Calculations on a surface Zn atom (bonded to 3 O, and to I of the adsorbate; 1.4 Å below the adsorbate-free surface's top heavy atom) beside the adsorbed product of the step O-H* + SnI4 → O-SnI3* + HI on hydroxyl-covered wurtzite-type ZnO(0001) bearing 5.6 bridge-bonded OH groups per square nanometer (at a coverage of 0.92/nm²) with r2SCAN ΔSCF on r2SCAN+rVV10 geometries (remark: its lab check passed, but had no case like this; the slab has an unscreened polarization field; the slab's own field lowers the top's lines by roughly 0.2 eV against the substrate's; the product may have lower forms) yield a Zn 2p3/2 BE shift from the substrate signal of 0.29 eV and an initial-state contribution to the Zn 2p3/2 core-level shift relative to the substrate peak of 0.46 eV.